Simulation summary

Q: What does GAM give for neutral V_Ba (9-fold site) in Ba3O6Ti2 (space group I4/mmm, no. 139) (vs. pure elements, 44 atoms/cell) (remark: doubtful: it includes the strain energy of another functional's geometry)?
A: The energy of formation is 0.61 eV.

Task: estimate the r2SCAN+SOC result for Sn substituting for Ga (site 3 of 3) in Ca2Cu3ZnGa4 (space group P-4m2) (1 in 16) (remark: doubtful: the cells may differ in a second way, such as a distortion that only some of them made, so their differences needn't come from the stated change).
Answer: D(E) averaged from about 0.4 eV below to about 0.4 eV above EF 0.381 states/eV per atom